{"formula": "InLuSe2", "sg": "R3m", "xc": "DFT-r2SCAN", "electron effective mass [m_e]": 0.41}
{"formula": "CuAgCo5", "sg": "I4mm", "xc": "SevenNet-0 (machine-learned potential)", "formation energy [eV/atom]": 0.16}
{"formula": "Sr3Pd3Ga2Sn", "sg": "Cm", "xc": "optB88-vdW", "remark": "doubtful: it includes the strain energy of another functional's geometry", "energy relative to the Amm2 order [meV/atom]": -3.282}
{"formula": "TlMg5Ag4", "sg": "P4/mmm", "case": "(001) in-plane biaxial strain of +1.5%", "xc": "PET-OMat-S (machine-learned potential)", "energy relative to the unstrained cell [meV/atom]": 1.835, "mean in-plane stress, positive in tension [GPa]": 0.971}
{"formula": "SrSi2-type barium silicide", "xc": "DFT (LDA)", "lowest optical phonon at the zone centre (negative if imaginary) [cm⁻¹]": 56.34}
{"formula": "PbY2C", "sg": "P63/mmc", "case": "constrained to the Y2SnC lattice", "xc": "SevenNet-l3i5 (machine-learned potential)", "elastic constant C44 [GPa]": 45.60, "Poisson's ratio (Hill average)": 0.286, "longitudinal speed of sound in a polycrystal [km/s]": 4.444, "transverse speed of sound in a polycrystal [km/s]": 2.434, "elastic Debye temperature [K]": 287.3}
{"formula": "CoAu2Nb", "sg": "P4/mmm", "case": "constrained to the NbIr2Co lattice", "xc": "DFT-HSE06", "magnetic moment [μB/atom]": 0.57}
{"formula": "Ni2LaSb2", "sg": "I4/mmm", "xc": "DFT (LDA)", "formation energy [eV/atom]": -0.70}
{"formula": "ZnPd3Lu2Si4", "sg": "P-4m2", "xc": "DFT-HSE06", "computed band gap [eV]": 0.00}
{"formula": "MgTaCo6", "sg": "P4/mmm", "xc": "BLYP", "density of states within about 0.2 eV of the Fermi level [states/eV per atom]": 1.294, "spin polarisation near the Fermi level [%]": -88.22, "largest spin moment on one atom [μB]": 1.586}
{"formula": "CoLiN", "sg": "Pmn21", "case": "(010) in-plane biaxial strain of +4.5%", "xc": "TPSS", "reflectance at 589 nm [%]": 60.59, "refractive index at 589 nm": 2.740, "extinction coefficient at 589 nm": 3.718, "refractive index at 193 nm": 1.406, "extinction coefficient at 193 nm": 1.695}
{"formula": "MnHgNa2Cl6", "sg": "R3", "case": "spins antiparallel between neighbouring (10-11) planes", "xc": "DFT-HSE06", "magnetic moment [μB/atom]": 0.00}